| Compound | Symmetry | Method | Result |
|---|---|---|---|
| Pb2TlNaI6 | R3, No. 146 | r²SCAN+rVV10 | mean Bader basin volume (Na) 10.4 Å³; mean Bader basin volume (Tl) 33.4 Å³; mean Bader basin volume (Pb) 27.0 Å³; mean Bader basin volume (I) 53.4 Å³ |
| MnWNb14 | P4/mmm, No. 123 | r²SCAN | mean Bader basin volume (Nb) 17.5 Å³; mean Bader basin volume (W) 21.0 Å³; mean Bader basin volume (Mn) 16.5 Å³ |
| ZnCdS2 | Cm, No. 8 | r²SCAN | mean Bader basin volume (Cd) 20.1 Å³; mean Bader basin volume (Zn) 13.5 Å³; mean Bader basin volume (S) 27.8 Å³ |
| SrBa2SbO6 | R-3, No. 148 | r²SCAN | mean Bader basin volume (Ba) 24.3 Å³; mean Bader basin volume (Sr) 15.5 Å³; mean Bader basin volume (Sb) 8.8 Å³; mean Bader basin volume (O) 15.1 Å³ |